Formula; Space group; Theory; D(E) averaged from about 0.4 eV below to about 0.4 eV above EF [states/eV per atom]
monoclinic Ga2Se2Te; C2/m, #12; DFT-PBEsol; 0.478